Simulation summary

CZSiS (Cu2ZnSiS4) (Pc) / DD-RSH-CAM with spin-orbit coupling / calculated Eg^dir − Eg (DD-RSH-CAM) 0.00 eV